Calculated properties

We ran GGA-PBE on RbFeTe2 (C2/c) (-0.75% biaxial strain in the (100) plane) and found that its total magnetic moment per atom is 0.00 μB per atom.
When MoReSe4 (Cm) is calculated with r²SCAN, the density of electronic states g(E) within roughly 0.2 eV on either side of the Fermi level is 0.399 states/eV per atom.